DFT results

We ran LAK on r²SCAN geometries on an O atom (bonded to 3 In and 1 Zn at 2.01 to 2.19 Å) in amorphous In-Zn-O with In:Zn = 1:2 (quenched structure 7, no defects) (remark: such values missed their lab check; a learned potential made the glass; the sign means little, as η is near 1) and found that its ¹⁷O quadrupolar coupling constant C_Q is -1.22 MHz.
When N at the O position next to N at the O position in rutile GeO2 (P4_2/mnm) (charge -1, C1 symmetry, atom: the defect's N with the longer distance to its nearest Ge, with 3 Ge as neighbours) is calculated with DFT-r2SCAN, the largest wavenumber from the one-atom partial Hessian (rest of the lattice frozen) is 829 cm⁻¹, the middle principal Einstein frequency of the atom with the rest of the lattice held fixed is 682 cm⁻¹ and the Einstein wavenumber along the softest principal axis (all other atoms fixed) is 410 cm⁻¹.